Crystal & Symmetry & System & Functional & Remark & Result \\
\hline
rhombohedral In3 Te1 & R-3m & - & DFT (LDA) & doubtful: it includes the strain energy of another functional's geometry & formation energy -0.09 eV/atom \\
orthorhombic Au3 Sc1 & Pmmn & - & DFT (r2SCAN) & - & lattice constant a 4.861 Å; lattice constant b 5.905 Å; lattice constant c 5.016 Å; density 14.67 g/cm³; mean distance to the nearest neighbour 2.882 Å; shortest distance between two atoms 2.881 Å \\
monoclinic Cu3 Ge2 Sr1(100) & C2/m & slab thickness = 7.1 Å & r2SCAN+D3(BJ)+SOC & doubtful & density of states within about 0.2 eV of the Fermi level 0.450 states/eV per atom \\
monoclinic Co2 Ni1 Si2 Ti1 & P21/m & neutral missing Ni atom (VNi), supercell of 24 atoms & DFT (PBEsol) & - & density of states within about 0.4 eV of the Fermi level 0.651 states/eV per atom \\